{"compound": "Os2NiCaO8", "space_group": "Cmmm, #65", "method": "r2SCAN+U", "E_form [eV/atom]": -1.6}
{"compound": "Zn11CuLa", "space_group": "C2/m, #12", "method": "r2SCAN", "second-order elastic constant C11 [GPa]": 144, "second-order elastic constant C12 [GPa]": 60.1, "second-order elastic constant C13 [GPa]": 59.2, "second-order elastic constant C22 [GPa]": 164, "second-order elastic constant C23 [GPa]": 59.5, "second-order elastic constant C33 [GPa]": 159}